r²SCAN gives Ta3Mo2Cr3N4 (P4mm) an a-axis length of 3.016 Å and a lattice constant c of 15.06 Å. HSE06 predicts that a neutral antimony vacancy defect (v_Sb) in Sr₂SbBr (R-3m, No. 166) (28-atom simulation cell) (remark: doubtful) has a total spin magnetic moment of the cell of 1 μ_B.